| Formula | System | Theory | Remark | net Rh deposition per ALD cycle at 400 °C [atoms/nm²] |
|---|---|---|---|---|
| thermal ALD of Rh on Rh(111) from Rh(acac)3, then O3 | doses: 10 Pa for 2 s then 100 Pa for 10 s, with 5 s purges, acac: acetylacetonate | a mean-field microkinetic model on RPBE//rev-vdW-DF2 (worse than guessing on published processes) | this model missed its lab check; the model has no sink for the precursor's carbon, so any that stays limits growth; no growth of Rh; that may be false, as this functional puts deposition too far uphill | -0.14 |